Compound & System & Functional & Remark & Formation energy (against CH4(g), H2O(g) and H2(g)) [eV] \\
\hline
CH3CH2O adsorbed on Ir(111) precovered with 3.1 acac per nm² & 1.61 nm² cell, acac: acetylacetonate & optB88-vdW//rev-vdW-DF2 & the same calculation in rev-vdW-DF2 missed its lab check on clean surfaces; the layer has a lower arrangement that the search missed; the search may have missed a lower arrangement of the layer & 1.95 \\